DFT results

When C on the P site in tetragonal Zr₄CuP [P4/mcc, #124] (substitution level 1/4) is calculated with PBEsol, the density of states within about 0.4 eV of the Fermi energy is 0.938 states/eV per atom.